- BCl3 on bare alpha-Al2O3(0001), not dissociated, surface concentration 0.73E14 cm-2: r2SCAN+rVV10 (remark: at best metastable, as a reacted form is lower in r2SCAN+rVV10; a bond of the surface opens) shortest bond from adsorbate Cl to surface Al 2.32 Å, shortest bond from adsorbate B to surface O 1.39 Å, largest change in B-Cl bond length on adsorption 0.261 Å
- Al(CH3)2Cl adsorbed on Al/Ni-terminated NiAl(110) precovered with 8.5 CO per nm², 0.94 nm² cell: rev-vdW-DF2 shortest Cl–Al bond length between adsorbate and surface 2.42 Å, Al-C bond length of the adsorbed species 1.95 Å, Al-Cl bond length of the adsorbed species 2.35 Å